We ran r²SCAN+rVV10 on polar orthorhombic (Pca21) HfO2 with La on 3.12% of the cation sites and F on 1.56% of the anion sites (stress-free, one quasi-random Hf31LaO63F cell, single domain, axis 1 the long one and 3 along the polarization as counted from fluorite) (remark: not checked against measurements) and found that its C44 is 95 GPa, its C55 is 96 GPa and its C66 is 135 GPa.
We ran r²SCAN+rVV10//rev-vdW-DF2 on Cp ligand loss from Al(N(CH₃)₂)2(Cp)* to give Al(N(CH₃)₂)2* and adsorbed Cp on the Al/Ni-terminated (110) surface of NiAl (remark: the same calculation in rev-vdW-DF2 missed its lab check) and found that its transition-state energy relative to the adsorbed reactant is 0.79 eV and its apparent activation barrier, referenced to the gas-phase reactant is -1.90 eV.